Calculated properties

crystal, case, functional, remark, result
dissociation of adsorbed CH2CH(CH2)O into adsorbed CH2CH(CH)O and H on Rh(211), -, harmonic transition-state theory on rev-vdW-DF2, this method missed its lab check on barriers, "base-10 logarithm of the forward reaction rate constant in s⁻¹ at 200 °C 10.8; base-10 logarithm of the forward reaction rate constant in s⁻¹ at 300 °C 11.2; base-10 logarithm of the forward reaction rate constant in s⁻¹ at 400 °C 11.4; log10 of the site-normalized backward rate constant in s⁻¹ at unit coverages, 300 °C 6.9"
corundum (Al2O3), nickel in an interstitial position, r²SCAN, a lower state may be missing, "m_loc(Ni), q = +3, PAW-sphere projection 0.78 Bohr magnetons; m_loc(Ni), q = +2, PAW-sphere projection 1.54 Bohr magnetons; m_loc(Ni), q = +1, PAW-sphere projection 0.88 Bohr magnetons"
amorphous InGaZnO4 (cooled at 3 K/ps), "O atom (bonded to 2 In, 1 Ga and 1 Zn; 2.60 Å from the defect) at interstitial H (charge +1; as a hydroxyl; nearest metals Zn at 2.3 Å, In at 2.7 Å, In at 2.7 Å, In at 2.8 Å and Zn at 3.0 Å)", r²SCAN, "not checked against measurements; a learned potential made the glass; without the cell's charged background, about 0.2 eV higher per unit of positive charge; with the core hole its sign may differ", initial-state ΔBE(O 1s) vs. the O mean in the defect-free film 0.68 eV; initial-state chemical shift of the O 1s XPS binding energy from the same atom's defect-free value -0.01 eV
"TiN (100), bare", "reaction Ru(PhEt)(Et-chd) → Ru(PhEt)* + Et-chd* (Ru(PhEt)(Et-chd) = (1-ethyl-1,4-cyclohexadiene)(ethylbenzene)ruthenium) at a full inhibitor layer of pyridine (bound by pyridine → C5H4N* + ½ H2; 4.5 per nm²), 1.78 nm² slab cell, gas phase at 10 Pa", transition-state theory on r2SCAN+rVV10, "not checked against measurements; a structure isn't fully relaxed; a surface atom is drawn up, over an unknown barrier; from a constrained structure, not a true saddle; its electronic state is in doubt; with estimated vibrations", "log₁₀ of the Arrhenius prefactor for the surface reaction starting from the adsorbed state, in s⁻¹, at 250 °C 13.9; common logarithm of the forward reaction rate coefficient (per second, from the adsorbed state) at 250 °C -53.0"
amorphous In-Ga-Zn-O (In:Ga:Zn = 5:1:3), "In atom (with a share of the trapped electrons; neighbours O at 2.12, 2.13, 2.14 and 2.19 Å; nearest metal In at 3.02 Å; 1.69 Å from the defect) at an O vacancy (charge 0; the missing O was bonded to 4 In; nearest metals In at 1.7 Å, In at 1.9 Å, In at 2.1 Å, In at 2.6 Å and Zn at 3.2 Å)", r2SCAN ΔSCF, not checked against measurements; a learned potential made the glass; it may ionize in a larger cell, indium 3d core-level binding energy minus its mean value in the film without defects -0.40 eV
the reaction cyclo[C(CH3)(SiCl2)CHCHCHCH]* → (MeCp)* + SiCl2* on Si-terminated PtSi(011) (axes b < a < c), -, harmonic transition-state theory on rev-vdW-DF2, this method missed its lab check on barriers; a much lower path may exist, "base-10 logarithm of the forward reaction rate constant in s⁻¹ at 200 °C -1.4; base-10 logarithm of the forward reaction rate constant in s⁻¹ at 300 °C 1.4; base-10 logarithm of the forward reaction rate constant in s⁻¹ at 400 °C 3.3; log10 of the site-normalized backward rate constant in s⁻¹ at unit coverages, 300 °C 3.5"
"bare Si(100), with buckled dimers (p(2×2))", "reacted Sn(NMe2)4 (split into C6H18N3Sn (on Si) and C2H6N (on Si)), coverage 0.85 per nm²", r2SCAN on r2SCAN+rVV10 geometries, other products may be lower, change in the vacuum energy level from the adsorbate-free to the adsorbate-covered surface -1.33 eV
"bare Ge(100), with buckled dimers (p(2×2))", "surface Ge atom (bonded to 3 Ge, and to Al of the adsorbate; 0.3 Å below the adsorbate-free surface's top heavy atom) beside reacted AlMe3 (split into C2H6Al (on Ge) and CH3 (on Ge)), coverage 0.78 per nm²", r2SCAN ΔSCF on r2SCAN+rVV10 geometries, "its lab check passed, but had no case like this; a 3p hole stands in for the 3d one; other products may be lower", "Ge 3d5/2 binding energy (referenced to the vacuum level of the adsorbate-free surface, calibrated to one measured line) 33.59 eV; Ge 3d5/2 core-level shift with respect to the substrate line -0.21 eV; initial-state part of BE(Ge 3d5/2) − BE(substrate Ge 3d5/2) -0.25 eV; core-hole screening contribution to the Ge 3d5/2 BE shift relative to the substrate signal 0.04 eV"
gas-phase dissociation [(InF3)2]⁺ (rearranged) → InF3⁺ + InF3, -, ωB97M-V//ωB97X-D3(BJ), not checked against measurements, E_diss at 0 K 3.01 eV
CF2CCHCCF adsorbed on Al-terminated theta-CuAl2(001), -, r2SCAN+rVV10//rev-vdW-DF2, the same calculation in rev-vdW-DF2 missed its lab check on binding energies, adsorption free energy in the harmonic approximation at 200 °C and 10 Pa -3.23 eV; adsorption free energy in the harmonic approximation at 300 °C and 10 Pa -2.91 eV; adsorption free energy in the harmonic approximation at 400 °C and 10 Pa -2.58 eV
reaction chain-C6* → CCCCC* + C* on Co/Si-terminated CoSi(100), chain-C6: a chain of bare carbon atoms, optB88-vdW//rev-vdW-DF2, not checked against measurements; the surface itself rearranges, "reaction energy E_rxn, non-interacting separate adsorbates 1.12 eV"
clean (110) surface of molybdenum, "reaction MoO2Cl2 → MoO2Cl* + Cl* at a full inhibitor layer of trimethoxy(propyl)silane (bound by Si(nPr)(OMe)3 → SiC5H13O2* + CH2O* + ½ H2; 2.0 per nm²), 1.54 nm² slab cell, gas phase at 10 Pa", transition-state theory on r2SCAN+rVV10, "not checked against measurements; from a constrained structure, not a true saddle; the adsorbed precursor is ionized, so this holds only at about one per cell; the inhibitors move aside, over an unknown barrier; the top may be a constrained point on the way into the layer; with estimated vibrations", "log₁₀ of the Arrhenius prefactor for the surface reaction starting from the adsorbed state, in s⁻¹, at 400 °C 12.2; common logarithm of the forward reaction rate coefficient (per second, from the adsorbed state) at 400 °C 8.0"
anatase-structured TiO2, "(001) thin film, -3% in-plane biaxial strain, I41/amd, ideal anatase cell setting with a ≤ b", LDA, the same calculation in r2SCAN+rVV10 missed its lab check; its symmetry isn't settled; r2SCAN+rVV10 missed a lab check of how strain shifts anatase's soft mode, soft-mode frequency along the a axis 266 cm⁻¹; soft-mode frequency along the b axis 266 cm⁻¹; soft-mode frequency ωs in the c direction 344 cm⁻¹; soft-mode fraction of the ionic dielectric constant along a 0.51; soft-mode fraction of the ionic dielectric constant along b 0.51; soft-mode fraction of the ionic dielectric constant along c 1
dissociation of adsorbed CH3C(CH)NC into adsorbed CH3C(C)NC and H on Ni(111), -, rev-vdW-DF2, not checked against measurements, "reaction energy E_rxn, non-interacting separate adsorbates -0.27 eV"
amorphous In-Ga-Zn-O (In:Ga:Zn = 1:3:2), "O atom (bonded to 1 In, 1 Ga and 2 Zn; 3.40 Å from the defect) at an O vacancy (charge +2; the missing O was bonded to 1 In and 2 Ga; nearest metals Ga at 2.3 Å, In at 2.3 Å, Ga at 2.8 Å, Ga at 3.2 Å and Ga at 3.2 Å)", r²SCAN, "not checked against measurements; a learned potential made the glass; without the cell's charged background, about 0.2 eV higher per unit of positive charge; with the core hole its sign may differ", initial-state ΔBE(O 1s) vs. the O mean in the defect-free film 0.60 eV; initial-state chemical shift of the O 1s XPS binding energy from the same atom's defect-free value -0.08 eV
"hydroxylated monoclinic ZrO2(001), with 7.5 bridging OH per nm²", "reaction O-H* + MoO2Cl2 → O-MoO2Cl* + HCl (first ligand exchange), 1.07 nm² cell", transition-state theory on r2SCAN+rVV10, this method missed its lab check on barriers, "log k (base 10, s⁻¹) referenced to the adsorbed state, T = 100 °C -8.5; log k (base 10, s⁻¹) referenced to the adsorbed state, T = 200 °C -3.7; log k (base 10, s⁻¹) referenced to the adsorbed state, T = 300 °C -0.6; log k (base 10, s⁻¹) referenced to the adsorbed state, T = 400 °C 1.6"